Calculated properties

Cs4Li4Cu2Ga2Se5S3 (P1)
functional: r²SCAN
E_f: -1.20 eV per atom

NaZn5S5I (Pca2_1)
functional: r2SCAN+rVV10
mass density: 4.04 g/cm³
energy relative to the most stable decomposition products: 37 meV atom⁻¹
crystal binding energy relative to isolated atoms: 3.21 eV per atom